Computed values

[DFT (r2SCAN)] Ge2Hf3 (P4/mbm), uniaxially strained by +2.4% along [110]: cell volume per atom = 18.9 Å³ per atom
[PBE+D4] ordered Na0.5Li0.5Se (P6_3/mmc): electron band mass = 0.29 mₑ